YZrZn intermetallic (No. 63), neutral Ar_{i} defect, periodic cell with 36 atoms / SOGGA / electronic DOS in a window of about ±0.4 eV centered on the Fermi energy: 0.788 states/eV per atom
ScTiNi2 intermetallic (No. 123) / MACE-MPA-0 (machine-learned potential) / lowest zone-center optical phonon frequency (negative if imaginary): 117.5 1/cm
GeSi5C5Sn (P3), Al substituting for Si (site 1 of 3), 1 in 15 / PBEsol / calculated max. energy gap near EF: 1.479 eV / calculated energy gap between occupied and unoccupied states: 0.000 eV
Sr2Pb intermetallic (No. 62), (001) surface, 10.1 Å slab / LDA (remark: doubtful: the gap is so narrow that the bands may be crossed or inverted) / calculated band gap: 0.10 eV
MgAgP (F-43m), (110) surface, 10.7 Å film / HSE12s / electron affinity (EA): 3.79 eV
Fe8Sn intermetallic (No. 139), (101) surface, 12.9 Å slab / HSE06 / net magnetic moment μ: 2.57 μB per atom
Cd3CoO4 (cadmium cobalt oxide) (No. 221) / PET-OMat-S (machine-learned potential) (remark: not the ground state) / Voigt–Reuss–Hill shear modulus: 44.87 GPa / Young's modulus (Voigt–Reuss–Hill average): 121.3 GPa / highest zone-center phonon frequency of the computed cell: 403.7 1/cm / ν_VRH: 0.352 / longitudinal acoustic velocity (polycrystalline average): 5.151 km s⁻¹ / transverse elastic wave velocity in the polycrystal: 2.462 km s⁻¹
TeI4 (No. 2), Se_{Te} defect, substitution level 1/6 / HSE06+D3(BJ) (remark: doubtful: it includes the strain energy of another functional's geometry) / substitution energy: 0.98 eV
InGa4PN3Sb (Cm) / r2SCAN / average distance from P to its 4 nearest neighbors: 2.336 angstrom / average distance from N to its 4 nearest neighbors: 2.060 angstrom
NbMo2Pt4Al4 (Cm), neutral Mo vacancy (next to 6 Al and 6 Pt), 33-atom cell, from the pure elements / r2SCAN / defect formation enthalpy ΔHf: 0.56 eV
AuLaAsH (No. 156) / PET-OMat-S (machine-learned potential) / lowest zone-center optical phonon frequency (negative if imaginary): 81.34 1/cm
TaNbCu2Al2 intermetallic (No. 38), neutral Al_{Cu} defect (site 2 of 3), periodic cell with 36 atoms / HSEsol / electronic DOS in a window of about ±0.4 eV centered on the Fermi energy: 0.379 states/eV per atom
RbRuCl6 (rubidium ruthenium chloride) (No. 166) / r2SCAN0 / calculated max. energy gap near EF: 2.755 eV / calculated energy gap between occupied and unoccupied states: 2.755 eV / maximum site-projected spin moment: 2.135 Bohr magnetons
Hf2Mo2C3 (C2/m), (001) surface, 15.6 Å film / HSE12s / WF: 3.92 eV
Cd2HgZnTe4 (cadmium mercury zinc telluride) (No. 6) / PBEsol / calculated max. energy gap near EF: 0.321 eV / calculated energy gap between occupied and unoccupied states: 0.321 eV
Hf2Ti2VN5 (hafnium titanium vanadium nitride) (No. 166), P_{N} defect (next to 6 Hf), P doping level: 20% / PBEsol / electronic DOS in a window of about ±0.4 eV centered on the Fermi energy: 0.552 states/eV per atom